Calculated properties

BiVO4 [C2], (100) surface, 9.5 Å film
functional: HSE06
calculated band gap: 3.90 eV

Ta2WMo8 [C2/m], (001) surface, 20.5 Å film
functional: SG4
remark: doubtful: it includes the strain energy of another functional's geometry
surface energy: 3.69 J/m²

K2HgCl4 [C2/m], (010) surface, 8.3 Å film
functional: WC
remark: doubtful: it includes the strain energy of another functional's geometry
surface energy: 0.21 J/m²

LaRhSi [P213, cubic], Ge_Si defect, 1 in every 8 substituted
functional: vdW-DF2
density of states within about 0.4 eV of the Fermi level: 0.482 states/eV per atom

Mg2CdHgTe4 [P3m1, trigonal]
functional: PBEsol
bulk modulus: 39 GPa

hexagonal palladium monotelluride(10-10) surface, 10.8 Å thick film
functional: SCAN+rVV10
work function: 4.86 eV

SnPtO4 [I41md, tetragonal], S_O defect (next to 1 Pt and 2 Sn), 1 in every 16 substituted
functional: WC
calculated widest gap near the Fermi level: 0.436 eV
calculated gap between filled and empty levels: 0.436 eV

TlAlPo2(101) surface [I4/mcm, tetragonal], 10.7 Å thick film
functional: sX-LDA
calculated band gap: 1.17 eV

CuHfP2(100) surface [P4/nmm, tetragonal], 10.6 Å thick film
functional: r2SCAN
work function: 4.75 eV

YRh2B2C(100) surface [I4/mmm, tetragonal], 9.4 Å thick film
functional: r2SCAN+SOC
remark: doubtful: it includes the strain energy of another functional's geometry
surface energy: 2.01 J/m²

Ca2AgAu3Si2S8 [P2, monoclinic]
functional: r2SCAN
density: 4.918 g/cm³
mean distance to the nearest neighbour: 2.280 Å
lattice constant a: 6.319 Å
lattice constant b: 6.932 Å
lattice constant c: 8.418 Å
β of the conventional cell: 91.74 °

Na2In2AsP [P-1]
functional: HSE06
volume: 26.2 Å³ per atom

Ba2IrAgN [P4/mmm, tetragonal], P_N defect, 1 in every 6 substituted
functional: HSE06
substitution energy: -0.17 eV

Mg2Pd [I4/mcm]
functional: r2SCAN
remark: doubtful
density of states within about 0.2 eV of the Fermi level: 0.237 states/eV per atom

fergusonite lutetium niobate(110) surface, 4.7 Å thick film
functional: HSE06
calculated smallest direct gap: 5.661 eV

FrLuSe2 [R-3m, rhombohedral]
functional: PET-MAD-S 1.6+D3(BJ) (machine-learned potential)
formation energy: -1.86 eV per atom

Mg3V2O8 (magnesium orthovanadate) [Cmce, orthorhombic], Nb_V defect, 1 in every 4 substituted
functional: HSE06
remark: doubtful: it includes the strain energy of another functional's geometry
substitution energy: -0.73 eV

BaMgAg [Pnma, orthorhombic], Pb_Mg defect, 1 in every 8 substituted
functional: WC
remark: doubtful: it includes the strain energy of another functional's geometry
substitution energy: -0.67 eV

FrCrSe2 [R-3m, rhombohedral]
functional: optB86b-vdW+U
hole mass (harmonic mean over directions): 0.447 m_e
largest spin moment on one atom: 3.462 μB

Cd2ZnTe3 [P1], neutral Cu interstitial, 36-atom cell, from the pure elements
functional: r2SCAN
formation energy: 2.26 eV

Ca3Co4Ga2(010) surface [C2/m, monoclinic], 8.2 Å thick film
functional: MACE-MPA-0 (machine-learned potential)
surface energy: 1.05 J/m²

Pd6Sn2Si(10-10) surface [P-62m, hexagonal], 12.0 Å thick film
functional: PBEsol
density of states within about 0.2 eV of the Fermi level: 0.316 states/eV per atom

Ta4CuGa [P4/mcc], W substituting for Ta, 1 in 16
functional: HSE06
density of states within about 0.4 eV of the Fermi level: 0.564 states/eV per atom

BaCu4P2 [C2/m, monoclinic]
functional: PBEsol
volume: 16.7 Å³ per atom

CoAl12(001) surface [Im-3, cubic], 3.7 Å thick film
functional: r2SCAN
surface energy: 1.13 J/m²

W5Ag [Cmmm], (010) surface, 13.9 Å film
functional: mBEEF
remark: doubtful: it includes the strain energy of another functional's geometry
surface energy: 4.25 J/m²

WMo2Se4Te2 [Cm, monoclinic], two-dimensional (2D) nanosheet, N = 2 layers
functional: LDA
mean electron effective mass: 0.55 electron masses

Hg2ZnCdS4 [Cm]
functional: LDA
remark: doubtful: it includes the strain energy of another functional's geometry
formation energy: -0.49 eV per atom

In2Po5, two-dimensional (2D) nanosheet
functional: PBEsol
ionization potential: 4.58 eV

Ca2MnBr6 [C2/m], sheet, 2 layers
functional: rVV10
mean electron effective mass: 1.57 electron masses

orthorhombic tungsten diphosphide, Sn_P defect (4-fold site), 1 in every 24 substituted
functional: PBEsol
density of states within about 0.4 eV of the Fermi level: 0.222 states/eV per atom

Bi2Pd [Fm-3m, cubic], v_Pd^0 defect, 24 atoms/cell
functional: MS-B86bl
density of states within about 0.4 eV of the Fermi level: 0.405 states/eV per atom